Compound & Symmetry & Functional & Optical reflectivity R at 450 nm [%] & Optical reflectivity R at 550 nm [%] & Optical reflectivity R at 633 nm [%] & Optical reflectivity R at 650 nm [%] \\
\hline
tetragonal MoCoGa & I4mm & r2SCAN & 55 & 58 & 58 & 59 \\
LaHfPt & P4/nmm & r2SCAN & 47 & 50 & 52 & 52 \\
cubic La3Ir3Sb4 & I-43d & r2SCAN & 40 & 42 & 36 & 38 \\
monoclinic Mn2N & C2/m & r2SCAN & 43 & 47 & 49 & 49 \\